compound & symmetry & method & volume [Å³/atom] \\
\hline
YZrCu2Ga2 & P-6m2 & SOGGA11 & 19.1 \\